Q: What does PBEsol (partly with r²SCAN force constants) + T-matrix give for Sn(C) in 3C-silicon carbide (charge +2, 2 unpaired electrons) (remark: not checked against measurements; the defect's scattering is probably a little low; a charged defect's resonance can depend on the cell's size; leaves out scattering by the defect's spin or reorientation; rough, as its electronic state depends on the k-points)?
A: The first (lowest) phonon-scattering resonance frequency, from phase shifts, whether sharp or broad is 3.0 THz.

Task: estimate the PBEsol (partly with r²SCAN force constants) + T-matrix result for O(N) in beta-silicon nitride (2c (on the threefold axis) N site, charge -1) (remark: not checked against measurements; the defect's scattering is probably a little low; a charged defect's resonance can depend on the cell's size; this method makes the pure crystal's conductivity far too high).
Answer: first (lowest) phonon-scattering resonance frequency, from phase shifts, whether sharp or broad 5.1 THz